Calculations on the (001) face of B1 HfC (13.9 Å thick layer) with GGA-PBEsol yield a γ_surf of 1.95 J/m^2. As measured, HfC (phase not stated) has a mean surface energy of 2.13 J/m² (1723 K, multiphase equilibrium).

Calculations on the (010) face of orthorhombic PbSnS₂ (Amm2, #38) (10.2 Å thick layer) with PET-OMAD-S (machine-learned potential) yield a γ_surf of 0.47 J/m^2.